Calculated properties

| Crystal | Symmetry | Method | Volume [Å³ per atom] |
|---|---|---|---|
| SrCdSi | P63/mmc | PET-MAD-S 1.6 (machine-learned potential) | 26 |